{"formula": "intermetallic SrAu6In4", "sg": "P-6", "xc": "r2SCAN meta-GGA", "states at the Fermi level [per eV per atom]": 0.40}
{"formula": "strontium cobalt manganese oxide (Sr4CoMn2O9)", "sg": "P1", "xc": "r²SCAN+U", "mean Bader charge (Sr) [e]": 1.61, "mean Bader charge (Co) [e]": 1.29, "mean Bader charge (Mn) [e]": 1.94, "mean Bader charge (O) [e]": -1.29}
{"formula": "zinc cobalt tin fluoride (ZnCoSnF6)", "sg": "P312", "xc": "HSE06 hybrid DFT", "computed band gap [eV]": 4.54}
{"formula": "MnSrOSe", "sg": "P2_1/m", "xc": "r2SCAN meta-GGA", "field gradient Vzz (Se) [×10²¹ V/m²]": -5.58, "field gradient's asymmetry (Se)": 0.07}
{"formula": "Cu2CoMn3P6O24", "sg": "P1", "xc": "r²SCAN+U", "mean electron mass [m_e]": 4.90}
{"formula": "Cs2PtNpO6", "sg": "I4/mmm", "xc": "r²SCAN shifted to the HSE06 gap", "refractive index at 589 nm (across c)": 3.53, "refractive index at 589 nm (along c)": 1.92}
{"formula": "barium gadolinium niobate", "sg": "Fm-3m", "xc": "r2SCAN meta-GGA", "field gradient Vzz (Ba) [×10²¹ V/m²]": 0.00, "field gradient Vzz (Gd) [×10²¹ V/m²]": 0.00, "field gradient Vzz (Nb) [×10²¹ V/m²]": 0.00, "field gradient Vzz (O) [×10²¹ V/m²]": -1.41, "field gradient's asymmetry (O)": 0.00, "quadrupole coupling size (O) [MHz]": 0.871}
{"formula": "rubidium lithium neptunium oxide (RbLi6NpO6)", "sg": "R-3m", "xc": "r²SCAN+U", "energy of formation [eV/atom]": -2.41}